Al$_2$PAs in Pmn2$_1$ (+1.6% isotropic strain within the (001) plane) was studied in HSE06, where its calculated direct band gap equals 2.298 eV.